Computed values

amorphous SiO2 (densified), one H2 molecule, static geometry at the minimum-energy site of one simulation cell, centre 2.7 Å from the closest atom of the guest-free glass, closest contact H···O = 2.47 Å by r2SCAN+rVV10 (remark: the glass is a bond-switching model) → overall charge on the molecule by Bader partitioning 0.00 e, bond distance within the molecule 0.745 Å, max. atomic displ. (host atoms) 0.02 Å, strain energy E_strain of the host glass 0.00 eV